hydrolytic cleavage of Si-O in Si(OH)3-OH facilitated by NH3, in water, 3 further explicit waters, etchant at 1 mol/L, associative path
functional: ωB97M-V/SMD//B3LYP-D4
remark: this method missed its lab check
ΔE_elec of the reactant complex vs. separated reactants: -48.1 kJ mol⁻¹
relative electronic energy of TS1 (Si–O bond forming, separated reactants = 0): -12.1 kJ mol⁻¹
electronic energy change from the separated reactants to the first intermediate (adduct): -16.6 kJ mol⁻¹
electronic energy of TS2 (H transfer) relative to the separated reactants: -15.1 kJ mol⁻¹
electronic energy ΔE of intermediate 2 (adduct) referenced to the free reactants: -39.7 kJ mol⁻¹
electronic energy of TS3 (H transfer) relative to the separated reactants: -13.9 kJ mol⁻¹

the aqueous oxidation of the Ge-Ge bond of Ge(GeH3)2(OH)-GeH3 (a cluster model of germanium) by H2O2 with HCl, 3 further explicit waters, etchant at 1 mol/L, its parts already together, one-step oxidation
functional: ωB97M-V/SMD//B3LYP-D4
remark: this method missed its lab check
ΔE_elec of the reactant complex vs. separated reactants: -55.2 kJ mol⁻¹
electronic energy of the transition state relative to the separated reactants (2 Ge-O bonds form, Ge-Ge breaks and O-O breaks): 68.2 kJ/mol
electronic energy of the post-reactive complex measured from the reactants at infinite separation: -426.5 kJ mol⁻¹

the aqueous cleavage of the Si-O bond of Si(CH2CH2CF3)(OH)2-OSiH3 (a cluster model of a low-k film or a silane's monolayer) by HF2⁻, 3 further explicit waters, etchant at 1 mol/L, associative path
functional: ωB97M-V/SMD//B3LYP-D4
remark: this method missed its lab check
ΔE_elec of the reactant complex vs. separated reactants: -48.8 kJ mol⁻¹
relative electronic energy of TS1 (Si–F bond forming, separated reactants = 0): -19.8 kJ mol⁻¹
E_el(adduct intermediate) − E_el(separated reactants): -35.0 kJ mol⁻¹
electronic energy of TS2 (Si-O bond cleavage and H transfer) relative to the separated reactants: -28.6 kJ mol⁻¹
electronic energy of the post-reactive complex measured from the reactants at infinite separation: -57.7 kJ mol⁻¹

oxidation of SiH2(SiH3)-H at its Si-H bond by H2O2 with added HF in aqueous solution (cluster model of Si), 3 further explicit waters, etchant at 1 mol/L, its parts already together, multistep oxidation
functional: ωB97M-V/SMD//B3LYP-D4
remark: this method missed its lab check
ΔE_elec of the reactant complex vs. separated reactants: -16.4 kJ mol⁻¹
ΔE_el(separated reactants → TS1, Si–F formation + 2 H transfers): 49.3 kJ mol⁻¹
E_el(adduct intermediate) − E_el(separated reactants): 36.8 kJ mol⁻¹
electronic energy of the second transition state relative to the separated reactants, H-O forms, Si-H breaks, O-O breaks and H transfer: 106.9 kJ mol⁻¹
electronic energy of the post-reactive complex measured from the reactants at infinite separation: -444.3 kJ mol⁻¹

the aqueous cleavage of the In-P bond of In(OH)2(H2O)-PH2 (a cluster model of InP) by acid hydrolysis with H3O⁺, no further explicit waters, etchant at 1 mol/L, hydrolysis
functional: ωB97M-V/SMD//B3LYP-D4
remark: this method missed its lab check; includes the metal's uptake of water; the metal may hold too few waters; with so few waters the separated reactants lie too high, so the etchant seems too reactive
ΔE_elec of the reactant complex vs. separated reactants: -133.0 kJ mol⁻¹
electronic energy of the first transition state relative to the separated reactants (2 H transfers): -10.6 kJ/mol
electronic energy of the intermediate relative to the separated reactants (with the bond whole and no new group other than water on the metal): -85.9 kJ/mol
electronic energy ΔE of the second TS (rupture of the In–P bond) measured from the separated reactants: -51.9 kJ mol⁻¹
electronic energy of the post-reactive complex measured from the reactants at infinite separation: -54.6 kJ mol⁻¹

Ge-Si bond breaking by NH2O⁻(aq) in SiGe modeled as a GeH(OH)2-SiH3 cluster, 3 further explicit waters, etchant at 1 mol/L, associative path
functional: ωB97M-V/SMD//B3LYP-D4
remark: this method missed its lab check
ΔE_elec of the reactant complex vs. separated reactants: -63.2 kJ mol⁻¹
ΔE_el(separated reactants → TS1, Ge–O formation + H transfer): -36.8 kJ mol⁻¹
electronic energy change from the separated reactants to the first intermediate (adduct): -65.6 kJ mol⁻¹
electronic energy ΔE of the second TS (rupture of the Ge–Si bond) measured from the separated reactants: 21.2 kJ mol⁻¹
INT2 electronic energy relative to infinitely separated reactants (bond broken, new substituent on the central atom): 6.7 kJ mol⁻¹
electronic energy of TS3 (H transfer) relative to the separated reactants: 25.7 kJ mol⁻¹

the aqueous cleavage of the Si-O bond of Si(OH)3-OSi(OH)2F (a cluster model of SiO2) by HF, 3 further explicit waters, etchant at 1 mol/L, associative path
functional: ωB97M-V/SMD//B3LYP-D4
remark: this method missed its lab check
ΔE_elec of the reactant complex vs. separated reactants: -56.2 kJ mol⁻¹
ΔE_el(separated reactants → TS1, Si–F formation + 2 H transfers): -25.8 kJ mol⁻¹
electronic energy change from the separated reactants to the first intermediate (adduct): -52.3 kJ mol⁻¹
electronic energy of TS2 (H transfer) relative to the separated reactants: -37.2 kJ mol⁻¹
electronic energy ΔE of intermediate 2 (adduct) referenced to the free reactants: -39.0 kJ mol⁻¹
ΔE(TS3, Si–O cleavage) relative to isolated reactants: -36.8 kJ mol⁻¹

aqueous cleavage of the Si-H bond of SiH(CH3)2-H (a cluster model of hydrogen-rich SiC or SiCO) by F⁻, 3 further explicit waters, etchant at 1 mol/L, associative path
functional: ωB97M-V/SMD//B3LYP-D4
remark: this method missed its lab check
ΔE_elec of the reactant complex vs. separated reactants: -19.8 kJ mol⁻¹
relative electronic energy of TS1 (Si–F bond forming, separated reactants = 0): 23.8 kJ mol⁻¹
electronic energy ΔE of the second TS (rupture of the Si–H bond) measured from the separated reactants: 51.9 kJ mol⁻¹
INT2 electronic energy relative to infinitely separated reactants (bond broken, new substituent on the central atom): 44.3 kJ mol⁻¹
electronic energy of TS3 (H transfer) relative to the separated reactants: 58.4 kJ mol⁻¹
electronic energy of the post-reactive complex measured from the reactants at infinite separation: -45.6 kJ mol⁻¹

aqueous cleavage of the Si-O bond of Si(CH=CH2)(CH3)2-OSiH3 (a cluster model of a silylated oxide or low-k film) by water (helped by H3PO4), 3 further explicit waters, etchant at 1 mol/L, associative path
functional: ωB97M-V/SMD//B3LYP-D4
remark: this method missed its lab check
ΔE_elec of the reactant complex vs. separated reactants: -41.2 kJ mol⁻¹
ΔE_el(separated reactants → TS1, Si–O formation + 2 H transfers): 42.0 kJ mol⁻¹
E_el(adduct intermediate) − E_el(separated reactants): 34.5 kJ mol⁻¹
electronic energy of transition state 2, where the silicon–oxygen bond breaks and 2 hydrogen transfers occur, relative to infinitely separated reactants: 43.2 kJ mol⁻¹
electronic energy of the post-reactive complex measured from the reactants at infinite separation: -25.6 kJ mol⁻¹

the aqueous oxidation of the Ge-Ge bond of Ge(GeH3)3-GeH3 (a cluster model of germanium) by H2O2 with HCl, 3 further explicit waters, etchant at 1 mol/L, its parts already together, one-step oxidation
functional: ωB97M-V/SMD//B3LYP-D4
remark: this method missed its lab check
ΔE_elec of the reactant complex vs. separated reactants: -29.6 kJ mol⁻¹
electronic energy of the post-reactive complex measured from the reactants at infinite separation: -386.8 kJ mol⁻¹

Si-Ge bond breaking by HF(aq) in SiGe modeled as a Si(GeH3)(OH)F-GeH3 cluster, 3 further explicit waters, etchant at 1 mol/L, associative path
functional: ωB97M-V/SMD//B3LYP-D4
remark: this method missed its lab check
ΔE_elec of the reactant complex vs. separated reactants: -36.7 kJ mol⁻¹
ΔE_el(separated reactants → TS1, Si–F formation + 2 H transfers): -17.8 kJ mol⁻¹
electronic energy change from the separated reactants to the first intermediate (adduct): -39.3 kJ mol⁻¹
electronic energy ΔE of the second TS (rupture of the Si–Ge bond) measured from the separated reactants: 7.7 kJ mol⁻¹
INT2 electronic energy relative to infinitely separated reactants (bond broken, new substituent on the central atom): -4.6 kJ mol⁻¹
relative electronic energy of TS3 (transfer of 2 H, separated reactants = 0): 1.0 kJ mol⁻¹

OH⁻-mediated Si–N bond breaking in the Si(OH)3-NHSiH3 cluster model of silicon nitride in water, 6 further explicit waters, etchant at 1 mol/L, associative path
functional: ωB97M-V/SMD//B3LYP-D4
remark: this method missed its lab check
ΔE_elec of the reactant complex vs. separated reactants: -87.2 kJ mol⁻¹
ΔE_el(separated reactants → TS1, Si–O formation + 2 H transfers): -25.7 kJ mol⁻¹
electronic energy change from the separated reactants to the first intermediate (adduct): -65.1 kJ mol⁻¹
electronic energy of the transition state involving 2 hydrogen transfers (TS2) referenced to the infinitely separated reactants: -24.8 kJ mol⁻¹
electronic energy ΔE of intermediate 2 (adduct) referenced to the free reactants: -59.9 kJ mol⁻¹
ΔE(TS3, Si–N cleavage) relative to isolated reactants: -57.6 kJ mol⁻¹

B–O bond scission via acidic hydrolysis with H3O⁺(aq) in the B(OH)2–OSi(OH)3 cluster model of borosilicate glass, 2 further explicit waters, etchant at 1 mol/L, associative path
functional: ωB97M-V/SMD//B3LYP-D4
remark: this method missed its lab check; probably too high, as the hydronium must stay beside the bond
ΔE_elec of the reactant complex vs. separated reactants: -40.1 kJ mol⁻¹
relative electronic energy of TS1 (B–O bond forming, separated reactants = 0): -13.5 kJ mol⁻¹
electronic energy change from the separated reactants to the first intermediate (adduct): -13.2 kJ mol⁻¹
electronic energy ΔE of intermediate 2 (adduct) referenced to the free reactants: 6.7 kJ mol⁻¹
ΔE_el(TS3, B–O cleavage + H transfer) vs. separated reactants: 14.4 kJ mol⁻¹
electronic energy of the post-reactive complex measured from the reactants at infinite separation: -32.3 kJ mol⁻¹

oxidation by aqueous H2O2 of the Si–Si bond in silicon modeled as a SiF3–SiH2F cluster, 3 further explicit waters, etchant at 1 mol/L, multistep oxidation
functional: ωB97M-V/SMD//B3LYP-D4
remark: this method missed its lab check
ΔE_elec of the reactant complex vs. separated reactants: -43.9 kJ mol⁻¹
relative electronic energy of TS1 (Si–O bond forming, separated reactants = 0): -36.2 kJ mol⁻¹
electronic energy of the first intermediate relative to the separated reactants (with the bond whole): -47.6 kJ/mol
electronic energy of TS2 (H transfer) relative to the separated reactants: -38.1 kJ mol⁻¹
electronic energy of the second intermediate relative to the separated reactants (with the bond whole): -41.9 kJ/mol
electronic energy of the third transition state relative to the separated reactants (2 Si-O bonds form, Si-Si breaks, O-O breaks and H transfer): -16.4 kJ/mol

F⁻-mediated splitting of Si(OH)3-N(CH3)SiH3 (SiCN model cluster) at its Si–N bond under aqueous conditions, 3 further explicit waters, etchant at 1 mol/L, associative path
functional: ωB97M-V/SMD//B3LYP-D4
remark: this method missed its lab check
ΔE_elec of the reactant complex vs. separated reactants: -61.3 kJ mol⁻¹
relative electronic energy of TS1 (Si–F bond forming, separated reactants = 0): -33.4 kJ mol⁻¹
electronic energy change from the separated reactants to the first intermediate (adduct): -56.0 kJ mol⁻¹
electronic energy of TS2 (H transfer) relative to the separated reactants: -16.7 kJ mol⁻¹
electronic energy ΔE of intermediate 2 (adduct) referenced to the free reactants: -34.7 kJ mol⁻¹
electronic energy of TS3 (H transfer) relative to the separated reactants: -25.2 kJ mol⁻¹

aqueous cleavage of the Si-H bond of SiH2(CH3)-H (a cluster model of hydrogen-rich SiC or SiCO) by F⁻, 3 further explicit waters, etchant at 1 mol/L, associative path
functional: ωB97M-V/SMD//B3LYP-D4
remark: this method missed its lab check
ΔE_elec of the reactant complex vs. separated reactants: -15.2 kJ mol⁻¹
relative electronic energy of TS1 (Si–F bond forming, separated reactants = 0): 15.7 kJ mol⁻¹
E_el(adduct intermediate) − E_el(separated reactants): 4.7 kJ mol⁻¹
electronic energy of TS2 (Si–H bond cleavage and H transfer) relative to separated reactants: 62.1 kJ mol⁻¹
electronic energy of the post-reactive complex measured from the reactants at infinite separation: -53.3 kJ mol⁻¹